Calculated properties

We ran PET-OMAD-S (machine-learned potential) on beta-Cu3Ti ([100] axis strained uniaxially by -0.5%) (remark: without LO-TO splitting) and found that its highest zone-center phonon is 276 cm-1.
We ran BEEF-vdW on GePbCSn in P-4m2 and found that its formation energy is 0.78 eV/atom.